{"formula": "Mg2Zn3Se2Te3", "sg": "Cm", "case": "In substituting for Zn (site 1 of 3), 1 in 9", "xc": "PBEsol", "substitution energy [eV]": 1.20}